Simulation summary

* free-standing ZrO2 slab (parent phase: polar orthorhombic Pca21, orientation: (011), cation layers: 6), spontaneous polarization along c, positive termination gains 1 F⁻ and negative termination has 1 O swapped for F, both per 38 Å²: one-shot HSE06 on r²SCAN+rVV10 orbitals and geometries (remark: not checked against measurements; the bare film is only metastable) ΔE_rxn per surface charge pair for bare slab + HF → modified slab + H2O -3.898 eV, ionisation potential shift relative to the clean slab (measured from the bulk valence band maximum, averaged over the two faces) 1.05 eV
* Ge(111), with one Cl on each top Ge atom, after adsorbing 7.2 O per nm², reaction O(g) → O(surface), 1.25 nm² cell: RPBE//r²SCAN+rVV10 (remark: r2SCAN+rVV10 missed its lab check on metals; a rebuilt layer, which a real surface needn't reach) mean energy change of the reaction on going from zero to this coverage -4.58 eV
* Ti on free-standing pristine 1L 1H-WSe2 under +2% biaxial strain (tensile), adatom at its binding site: r²SCAN+rVV10 QB(Ti) 0.97 e, Ti magnetic moment (Hirshfeld) 2.40 μ_B, total magnetisation 4 μ_B, shortest Ti–Se interatomic distance 2.51 Å, shortest Ti–W interatomic distance 3.16 Å
* pristine platinum (111) substrate, C atom (in CO; bonded to O, and to 3 Pt of the surface) of the adsorbed product of the step CCTBA → CO* + C11H10Co2O5* (CCTBA dissociates at its Co-C bond), surface coverage 0.94 nm⁻²: r²SCAN ΔSCF on r²SCAN+rVV10 geometries (remark: its lab check passed, but had no case like this; the program warned about the relaxation's electronic state; the product may have lower forms) C 1s binding energy (referenced to the Fermi level, calibrated to one measured line) 285.74 eV